Simulation summary

When the OH⁺ + LaH₂ + 2e⁻ fragmentation channel of gas-phase LaH₂(OH) under electron impact is calculated with CCSD(T)//ωB97X-D3(BJ) (remark: not checked against measurements), the thermochemical threshold energy at 0 K is 18.40 eV.

When the gas-phase electron-impact dissociative ionization CCl₃Br + e⁻ → Br⁺ + CCl₃ + 2e⁻ is calculated with B2GP-PLYP-D3(BJ)//ωB97X-D3(BJ) (remark: this method's mean absolute error is over its lab check's limit), the thermochemical threshold energy at 0 K is 13.86 eV.

When the gas-phase dissociative electron attachment e⁻ + Ga(O)Me → GaO + CH3⁻ is calculated with r2SCAN-D4//ωB97X-D3(BJ) (remark: not checked against measurements), the thermochemical threshold energy at 0 K is 2.86 eV.

We ran CCSD(T)//ωB97X-D3(BJ) on the gas-phase dissociative electron attachment e⁻ + MeSO3H → CH2SO2OH⁻ + H (parent molecule: methanesulfonic acid) (remark: not checked against measurements) and found that its thermochemical threshold energy at 0 K is 2.09 eV.

When the gas-phase ion-pair formation e⁻ + SiH(vinyl) → SiH⁺ + C2H3⁻ + e⁻ is calculated with ωB97M-V//ωB97X-D3(BJ) (remark: not checked against measurements), the thermochemical threshold energy at 0 K is 10.69 eV.

When the gas-phase dissociative ionization e⁻ + SeEtCl → SeCl⁺ + C2H5 + 2 e⁻ is calculated with CCSD(T)//ωB97X-D3(BJ) (remark: not checked against measurements), the thermochemical threshold energy at 0 K is 11.94 eV.

We ran ωB97M-V//ωB97X-D3(BJ) on the gas-phase ion-pair formation e⁻ + i-C4H10 → iBu⁺ (rearranged) + H⁻ + e⁻ (parent molecule: isobutane) (remark: not checked against measurements) and found that its thermochemical threshold energy at 0 K is 9.90 eV.

When the gas-phase dissociative ionization e⁻ + Rh(acac)(C2H4) → Rh(acac)⁺ + C2H4 + 2 e⁻ (acac: acetylacetonato) is calculated with r2SCAN-D4//ωB97X-D3(BJ) (remark: not checked against measurements), the thermochemical threshold energy at 0 K is 8.85 eV.

When the gas-phase ion-pair formation e⁻ + Ge(allyl)2 → Ge(allyl)⁺ + allyl⁻ + e⁻ is calculated with B2GP-PLYP-D3(BJ)//ωB97X-D3(BJ) (remark: not checked against measurements), the thermochemical threshold energy at 0 K is 8.20 eV.

We ran ωB97M-V//ωB97X-D3(BJ) on the gas-phase dissociative electron attachment e⁻ + GeCl2(OiPr) → GeCl(OiPr) + Cl⁻ (remark: not checked against measurements) and found that its thermochemical threshold energy at 0 K is -1.78 eV.

We ran r2SCAN-D4//ωB97X-D3(BJ) on the PH₃⁺ + W(CO)₅ + 2e⁻ fragmentation channel of gas-phase W(CO)₅(PH₃) under electron impact (remark: not checked against measurements) and found that its thermochemical threshold energy at 0 K is 11.33 eV.

When the gas-phase dissociative electron attachment e⁻ + AuMe(CO) → Au(CO)⁻ + CH3 is calculated with ωB97M-V//ωB97X-D3(BJ) (remark: not checked against measurements), the thermochemical threshold energy at 0 K is 1.96 eV.

We ran ωB97M-V//ωB97X-D3(BJ) on the electron-attachment-induced fragmentation of vapor-phase MoH₂F into MoHF⁻ and neutral H (remark: not checked against measurements) and found that its thermochemical threshold energy at 0 K is 1.37 eV.

When the gas-phase ion-pair formation e⁻ + Ba(OH)2 → Ba(OH)⁺ + OH⁻ + e⁻ is calculated with r2SCAN-D4//ωB97X-D3(BJ) (remark: not checked against measurements), the thermochemical threshold energy at 0 K is 7.25 eV.

We ran r2SCAN-D4//ωB97X-D3(BJ) on the gas-phase dissociative ionization e⁻ + Ni(CO)3(CNMe) → Ni(CO)3⁺ + CNMe + 2 e⁻ (CNMe: methyl isocyanide) (remark: not checked against measurements; the double hybrid and the other functionals disagree) and found that its thermochemical threshold energy at 0 K is 10.16 eV.

When the WHCl₄ + H⁻ channel of DEA to gaseous WH₂Cl₄ is calculated with ωB97M-V//ωB97X-D3(BJ) (remark: not checked against measurements), the thermochemical threshold energy at 0 K is 1.11 eV.